Computed values

La5Ru2 [C2/c], structure optimized with r2SCAN, axes chosen so that a > c > b by HSE06 + Boltzmann transport with a constant mean free path (remark: not checked against measurements) => three-axis-averaged transverse orbital Δρ/ρ(0) at Bℓ = 100 T nm (ℓ the mean free path) 6.0 %, three-axis-averaged transverse orbital Δρ/ρ(0) at Bℓ = 1000 T nm (ℓ the mean free path) 120 %, orbital Δρ/ρ (B ∥ I, three-axis average, Bℓ = 100 T nm) 3.2 %, orbital Δρ/ρ (B ∥ I, three-axis average, Bℓ = 1000 T nm) 44 %
PdBi [P63/mmc], geometry optimized at the r²SCAN level by r2SCAN+SOC + Boltzmann transport with a constant mean free path (remark: not checked against measurements) => three-axis-averaged transverse orbital Δρ/ρ(0) at Bℓ = 100 T nm (ℓ the mean free path) 0.85 %, three-axis-averaged transverse orbital Δρ/ρ(0) at Bℓ = 1000 T nm (ℓ the mean free path) 30 %, orbital Δρ/ρ (B ∥ I, three-axis average, Bℓ = 100 T nm) 0.33 %, orbital Δρ/ρ (B ∥ I, three-axis average, Bℓ = 1000 T nm) 11 %
NbRuB [Pmma], structure optimized with r2SCAN, axes chosen so that a > c > b by LAK + Boltzmann transport with a constant mean free path (remark: not checked against measurements) => three-axis-averaged transverse orbital Δρ/ρ(0) at Bℓ = 100 T nm (ℓ the mean free path) 1.7 %, three-axis-averaged transverse orbital Δρ/ρ(0) at Bℓ = 1000 T nm (ℓ the mean free path) 53 %, orbital Δρ/ρ (B ∥ I, three-axis average, Bℓ = 100 T nm) 0.72 %, orbital Δρ/ρ (B ∥ I, three-axis average, Bℓ = 1000 T nm) 12 %
Lu3Pd2Ga9 [Immm], r2SCAN structure, axes a < b < c by LAK + Boltzmann transport with a constant mean free path (remark: not checked against measurements) => three-axis-averaged transverse orbital Δρ/ρ(0) at Bℓ = 100 T nm (ℓ the mean free path) 3.6 %, three-axis-averaged transverse orbital Δρ/ρ(0) at Bℓ = 1000 T nm (ℓ the mean free path) 81 %, orbital Δρ/ρ (B ∥ I, three-axis average, Bℓ = 100 T nm) 1.4 %, orbital Δρ/ρ (B ∥ I, three-axis average, Bℓ = 1000 T nm) 19 %
YIrSi [Pnma], r2SCAN structure, axes b < a < c by r2SCAN + Boltzmann transport with a constant mean free path (remark: not checked against measurements) => three-axis-averaged transverse orbital Δρ/ρ(0) at Bℓ = 100 T nm (ℓ the mean free path) 0.44 %, three-axis-averaged transverse orbital Δρ/ρ(0) at Bℓ = 1000 T nm (ℓ the mean free path) 24 %, orbital Δρ/ρ (B ∥ I, three-axis average, Bℓ = 100 T nm) 0.22 %, orbital Δρ/ρ (B ∥ I, three-axis average, Bℓ = 1000 T nm) 10 %
Pd3B [Pnma], r²SCAN geometry, c < a < b setting by r2SCAN + Boltzmann transport with a constant mean free path (remark: not checked against measurements) => three-axis-averaged transverse orbital Δρ/ρ(0) at Bℓ = 100 T nm (ℓ the mean free path) 2.7 %, three-axis-averaged transverse orbital Δρ/ρ(0) at Bℓ = 1000 T nm (ℓ the mean free path) 45 %, orbital Δρ/ρ (B ∥ I, three-axis average, Bℓ = 100 T nm) 1.4 %, orbital Δρ/ρ (B ∥ I, three-axis average, Bℓ = 1000 T nm) 25 %
NiAs-type CuSn [P63/mmc], geometry optimized at the r²SCAN level by r2SCAN+SOC + Boltzmann transport with a constant mean free path (remark: not checked against measurements) => three-axis-averaged transverse orbital Δρ/ρ(0) at Bℓ = 100 T nm (ℓ the mean free path) 1.4 %, three-axis-averaged transverse orbital Δρ/ρ(0) at Bℓ = 1000 T nm (ℓ the mean free path) 38 %, orbital Δρ/ρ (B ∥ I, three-axis average, Bℓ = 100 T nm) 0.51 %, orbital Δρ/ρ (B ∥ I, three-axis average, Bℓ = 1000 T nm) 13 %
Y2Zn17 [R-3m], geometry optimized at the r²SCAN level by LAK + Boltzmann transport with a constant mean free path (remark: not checked against measurements) => three-axis-averaged transverse orbital Δρ/ρ(0) at Bℓ = 100 T nm (ℓ the mean free path) 4.3 %, three-axis-averaged transverse orbital Δρ/ρ(0) at Bℓ = 1000 T nm (ℓ the mean free path) 95 %, orbital Δρ/ρ (B ∥ I, three-axis average, Bℓ = 100 T nm) 2.4 %, orbital Δρ/ρ (B ∥ I, three-axis average, Bℓ = 1000 T nm) 30 %
AuTe2Cl [Cmcm], r2SCAN-optimized geometry with lattice parameters a < c < b by r2SCAN+SOC + Boltzmann transport with a constant mean free path (remark: not checked against measurements; without dispersion, so weakly bound layers or chains may lie too far apart; its Fermi surface is small, so slight doping could change this greatly) => three-axis-averaged transverse orbital Δρ/ρ(0) at Bℓ = 100 T nm (ℓ the mean free path) 2.8 %, three-axis-averaged transverse orbital Δρ/ρ(0) at Bℓ = 1000 T nm (ℓ the mean free path) 160 %, orbital Δρ/ρ (B ∥ I, three-axis average, Bℓ = 100 T nm) 1.7 %, orbital Δρ/ρ (B ∥ I, three-axis average, Bℓ = 1000 T nm) 46 %
monoclinic TaS3 [P21/m], r2SCAN structure, axes b < a < c by HSE06 + Boltzmann transport with a constant mean free path (remark: not checked against measurements; without dispersion, so weakly bound layers or chains may lie too far apart) => three-axis-averaged transverse orbital Δρ/ρ(0) at Bℓ = 100 T nm (ℓ the mean free path) 2.1 %, three-axis-averaged transverse orbital Δρ/ρ(0) at Bℓ = 1000 T nm (ℓ the mean free path) 140 %, orbital Δρ/ρ (B ∥ I, three-axis average, Bℓ = 100 T nm) 0.64 %, orbital Δρ/ρ (B ∥ I, three-axis average, Bℓ = 1000 T nm) 24 %
YPb3 [Pm-3m], geometry optimized at the r²SCAN level by LAK + Boltzmann transport with a constant mean free path (remark: not checked against measurements) => three-axis-averaged transverse orbital Δρ/ρ(0) at Bℓ = 100 T nm (ℓ the mean free path) 2.9 %, three-axis-averaged transverse orbital Δρ/ρ(0) at Bℓ = 1000 T nm (ℓ the mean free path) 52 %, orbital Δρ/ρ (B ∥ I, three-axis average, Bℓ = 100 T nm) 2.0 %, orbital Δρ/ρ (B ∥ I, three-axis average, Bℓ = 1000 T nm) 29 %
ScAu4 [I4/m], geometry optimized at the r²SCAN level by HSE06 + Boltzmann transport with a constant mean free path (remark: not checked against measurements) => three-axis-averaged transverse orbital Δρ/ρ(0) at Bℓ = 100 T nm (ℓ the mean free path) 1.1 %, three-axis-averaged transverse orbital Δρ/ρ(0) at Bℓ = 1000 T nm (ℓ the mean free path) 29 %, orbital Δρ/ρ (B ∥ I, three-axis average, Bℓ = 100 T nm) 0.73 %, orbital Δρ/ρ (B ∥ I, three-axis average, Bℓ = 1000 T nm) 18 %
BaZnSi [P63/mmc], geometry optimized at the r²SCAN level by LAK + Boltzmann transport with a constant mean free path (remark: not checked against measurements) => three-axis-averaged transverse orbital Δρ/ρ(0) at Bℓ = 100 T nm (ℓ the mean free path) 1.6 %, three-axis-averaged transverse orbital Δρ/ρ(0) at Bℓ = 1000 T nm (ℓ the mean free path) 73 %, orbital Δρ/ρ (B ∥ I, three-axis average, Bℓ = 100 T nm) 0.13 %, orbital Δρ/ρ (B ∥ I, three-axis average, Bℓ = 1000 T nm) 3.5 %
Mg2Ir5B2As [P4/mbm], geometry optimized at the r²SCAN level by HSE06 + Boltzmann transport with a constant mean free path (remark: not checked against measurements) => three-axis-averaged transverse orbital Δρ/ρ(0) at Bℓ = 100 T nm (ℓ the mean free path) 4.2 %, three-axis-averaged transverse orbital Δρ/ρ(0) at Bℓ = 1000 T nm (ℓ the mean free path) 76 %, orbital Δρ/ρ (B ∥ I, three-axis average, Bℓ = 100 T nm) 3.2 %, orbital Δρ/ρ (B ∥ I, three-axis average, Bℓ = 1000 T nm) 45 %
B2 YIn [Pm-3m], r2SCAN structure by r2SCAN+SOC + Boltzmann transport with a constant mean free path (remark: not checked against measurements) => three-axis-averaged transverse orbital Δρ/ρ(0) at Bℓ = 100 T nm (ℓ the mean free path) 0.75 %, three-axis-averaged transverse orbital Δρ/ρ(0) at Bℓ = 1000 T nm (ℓ the mean free path) 49 %, orbital Δρ/ρ (B ∥ I, three-axis average, Bℓ = 100 T nm) 0.14 %, orbital Δρ/ρ (B ∥ I, three-axis average, Bℓ = 1000 T nm) 4.2 %
Heusler Cu2ZrAl [Fm-3m], r2SCAN structure by PBEsol + Boltzmann transport with a constant mean free path (remark: not checked against measurements) => three-axis-averaged transverse orbital Δρ/ρ(0) at Bℓ = 100 T nm (ℓ the mean free path) 0.19 %, three-axis-averaged transverse orbital Δρ/ρ(0) at Bℓ = 1000 T nm (ℓ the mean free path) 11 %, orbital Δρ/ρ (B ∥ I, three-axis average, Bℓ = 100 T nm) 0.27 %, orbital Δρ/ρ (B ∥ I, three-axis average, Bℓ = 1000 T nm) 15 %
Ta5Ga3 [I4/mcm], r2SCAN structure by r2SCAN + Boltzmann transport with a constant mean free path (remark: not checked against measurements) => three-axis-averaged transverse orbital Δρ/ρ(0) at Bℓ = 100 T nm (ℓ the mean free path) 4.0 %, three-axis-averaged transverse orbital Δρ/ρ(0) at Bℓ = 1000 T nm (ℓ the mean free path) 73 %, orbital Δρ/ρ (B ∥ I, three-axis average, Bℓ = 100 T nm) 2.1 %, orbital Δρ/ρ (B ∥ I, three-axis average, Bℓ = 1000 T nm) 31 %
Ca2Ni12As7 [P-6], geometry optimized at the r²SCAN level by r2SCAN+SOC + Boltzmann transport with a constant mean free path (remark: not checked against measurements) => three-axis-averaged transverse orbital Δρ/ρ(0) at Bℓ = 100 T nm (ℓ the mean free path) 2.7 %, three-axis-averaged transverse orbital Δρ/ρ(0) at Bℓ = 1000 T nm (ℓ the mean free path) 78 %, orbital Δρ/ρ (B ∥ I, three-axis average, Bℓ = 100 T nm) 1.5 %, orbital Δρ/ρ (B ∥ I, three-axis average, Bℓ = 1000 T nm) 30 %
HfRh3B [Pm-3m], geometry optimized at the r²SCAN level by LAK + Boltzmann transport with a constant mean free path (remark: not checked against measurements; its Fermi surface is small, so slight doping could change this greatly; it has a gap, or nearly one, in some functional, so may be no metal) => three-axis-averaged transverse orbital Δρ/ρ(0) at Bℓ = 100 T nm (ℓ the mean free path) 5.7 %, three-axis-averaged transverse orbital Δρ/ρ(0) at Bℓ = 1000 T nm (ℓ the mean free path) 180 %, orbital Δρ/ρ (B ∥ I, three-axis average, Bℓ = 100 T nm) 0.11 %, orbital Δρ/ρ (B ∥ I, three-axis average, Bℓ = 1000 T nm) 1.3 %
LuPt2Si2 [I4/mmm], geometry optimized at the r²SCAN level by r2SCAN+SOC + Boltzmann transport with a constant mean free path (remark: not checked against measurements) => three-axis-averaged transverse orbital Δρ/ρ(0) at Bℓ = 100 T nm (ℓ the mean free path) 0.67 %, three-axis-averaged transverse orbital Δρ/ρ(0) at Bℓ = 1000 T nm (ℓ the mean free path) 30 %, orbital Δρ/ρ (B ∥ I, three-axis average, Bℓ = 100 T nm) 0.23 %, orbital Δρ/ρ (B ∥ I, three-axis average, Bℓ = 1000 T nm) 9.6 %
BaAg2Sn2 [I4/mmm], geometry optimized at the r²SCAN level by r2SCAN+SOC + Boltzmann transport with a constant mean free path (remark: not checked against measurements) => three-axis-averaged transverse orbital Δρ/ρ(0) at Bℓ = 100 T nm (ℓ the mean free path) 0.71 %, three-axis-averaged transverse orbital Δρ/ρ(0) at Bℓ = 1000 T nm (ℓ the mean free path) 26 %, orbital Δρ/ρ (B ∥ I, three-axis average, Bℓ = 100 T nm) 0.21 %, orbital Δρ/ρ (B ∥ I, three-axis average, Bℓ = 1000 T nm) 8.8 %
LuAuIn [P-62m], r2SCAN structure by r2SCAN + Boltzmann transport with a constant mean free path (remark: not checked against measurements) => three-axis-averaged transverse orbital Δρ/ρ(0) at Bℓ = 100 T nm (ℓ the mean free path) 1.4 %, three-axis-averaged transverse orbital Δρ/ρ(0) at Bℓ = 1000 T nm (ℓ the mean free path) 33 %, orbital Δρ/ρ (B ∥ I, three-axis average, Bℓ = 100 T nm) 0.70 %, orbital Δρ/ρ (B ∥ I, three-axis average, Bℓ = 1000 T nm) 13 %
Ca5Au3 [I4/mcm], geometry optimized at the r²SCAN level by PBEsol + Boltzmann transport with a constant mean free path (remark: not checked against measurements) => three-axis-averaged transverse orbital Δρ/ρ(0) at Bℓ = 100 T nm (ℓ the mean free path) 6.4 %, three-axis-averaged transverse orbital Δρ/ρ(0) at Bℓ = 1000 T nm (ℓ the mean free path) 110 %, orbital Δρ/ρ (B ∥ I, three-axis average, Bℓ = 100 T nm) 3.3 %, orbital Δρ/ρ (B ∥ I, three-axis average, Bℓ = 1000 T nm) 38 %
Sr3Ir4Sn4 [I-43m], r2SCAN structure by r2SCAN+SOC + Boltzmann transport with a constant mean free path (remark: not checked against measurements) => three-axis-averaged transverse orbital Δρ/ρ(0) at Bℓ = 100 T nm (ℓ the mean free path) 3.3 %, three-axis-averaged transverse orbital Δρ/ρ(0) at Bℓ = 1000 T nm (ℓ the mean free path) 84 %, orbital Δρ/ρ (B ∥ I, three-axis average, Bℓ = 100 T nm) 1.7 %, orbital Δρ/ρ (B ∥ I, three-axis average, Bℓ = 1000 T nm) 26 %
YNiAl3 [Pnma], r²SCAN geometry, b < a < c setting by PBEsol + Boltzmann transport with a constant mean free path (remark: not checked against measurements) => three-axis-averaged transverse orbital Δρ/ρ(0) at Bℓ = 100 T nm (ℓ the mean free path) 2.1 %, three-axis-averaged transverse orbital Δρ/ρ(0) at Bℓ = 1000 T nm (ℓ the mean free path) 45 %, orbital Δρ/ρ (B ∥ I, three-axis average, Bℓ = 100 T nm) 0.73 %, orbital Δρ/ρ (B ∥ I, three-axis average, Bℓ = 1000 T nm) 13 %
Sc2Os5B4 [Pbam], r2SCAN structure, axes c < a < b by LAK + Boltzmann transport with a constant mean free path (remark: not checked against measurements) => three-axis-averaged transverse orbital Δρ/ρ(0) at Bℓ = 100 T nm (ℓ the mean free path) 1.1 %, three-axis-averaged transverse orbital Δρ/ρ(0) at Bℓ = 1000 T nm (ℓ the mean free path) 53 %, orbital Δρ/ρ (B ∥ I, three-axis average, Bℓ = 100 T nm) 0.32 %, orbital Δρ/ρ (B ∥ I, three-axis average, Bℓ = 1000 T nm) 11 %
BaZnSn [P63/mmc], r2SCAN structure by r2SCAN + Boltzmann transport with a constant mean free path (remark: not checked against measurements) => three-axis-averaged transverse orbital Δρ/ρ(0) at Bℓ = 100 T nm (ℓ the mean free path) 1.6 %, three-axis-averaged transverse orbital Δρ/ρ(0) at Bℓ = 1000 T nm (ℓ the mean free path) 91 %, orbital Δρ/ρ (B ∥ I, three-axis average, Bℓ = 100 T nm) 0.098 %, orbital Δρ/ρ (B ∥ I, three-axis average, Bℓ = 1000 T nm) 2.7 %
LaIrIn5 [P4/mmm], r2SCAN structure by LAK + Boltzmann transport with a constant mean free path (remark: not checked against measurements) => three-axis-averaged transverse orbital Δρ/ρ(0) at Bℓ = 100 T nm (ℓ the mean free path) 2.2 %, three-axis-averaged transverse orbital Δρ/ρ(0) at Bℓ = 1000 T nm (ℓ the mean free path) 46 %, orbital Δρ/ρ (B ∥ I, three-axis average, Bℓ = 100 T nm) 0.64 %, orbital Δρ/ρ (B ∥ I, three-axis average, Bℓ = 1000 T nm) 12 %
Pt5Ga3 [Cmmm], r²SCAN geometry, c < a < b setting by HSE06 + Boltzmann transport with a constant mean free path (remark: not checked against measurements; the lattice has imaginary phonons at 295 K in one or more functionals) => three-axis-averaged transverse orbital Δρ/ρ(0) at Bℓ = 100 T nm (ℓ the mean free path) 1.1 %, three-axis-averaged transverse orbital Δρ/ρ(0) at Bℓ = 1000 T nm (ℓ the mean free path) 31 %, orbital Δρ/ρ (B ∥ I, three-axis average, Bℓ = 100 T nm) 0.69 %, orbital Δρ/ρ (B ∥ I, three-axis average, Bℓ = 1000 T nm) 20 %
CaPdSn2 [Cmcm], r2SCAN-optimized geometry with lattice parameters a < c < b by PBEsol + Boltzmann transport with a constant mean free path (remark: not checked against measurements) => three-axis-averaged transverse orbital Δρ/ρ(0) at Bℓ = 100 T nm (ℓ the mean free path) 2.0 %, three-axis-averaged transverse orbital Δρ/ρ(0) at Bℓ = 1000 T nm (ℓ the mean free path) 39 %, orbital Δρ/ρ (B ∥ I, three-axis average, Bℓ = 100 T nm) 0.83 %, orbital Δρ/ρ (B ∥ I, three-axis average, Bℓ = 1000 T nm) 17 %
LuOs2Si2 [I4/mmm], geometry optimized at the r²SCAN level by PBEsol + Boltzmann transport with a constant mean free path (remark: not checked against measurements) => three-axis-averaged transverse orbital Δρ/ρ(0) at Bℓ = 100 T nm (ℓ the mean free path) 0.74 %, three-axis-averaged transverse orbital Δρ/ρ(0) at Bℓ = 1000 T nm (ℓ the mean free path) 22 %, orbital Δρ/ρ (B ∥ I, three-axis average, Bℓ = 100 T nm) 0.30 %, orbital Δρ/ρ (B ∥ I, three-axis average, Bℓ = 1000 T nm) 9.3 %
beta-molybdenum monoboride, r²SCAN geometry, c < a < b setting by r2SCAN+SOC + Boltzmann transport with a constant mean free path (remark: not checked against measurements) => three-axis-averaged transverse orbital Δρ/ρ(0) at Bℓ = 100 T nm (ℓ the mean free path) 0.77 %, three-axis-averaged transverse orbital Δρ/ρ(0) at Bℓ = 1000 T nm (ℓ the mean free path) 25 %, orbital Δρ/ρ (B ∥ I, three-axis average, Bℓ = 100 T nm) 0.42 %, orbital Δρ/ρ (B ∥ I, three-axis average, Bℓ = 1000 T nm) 15 %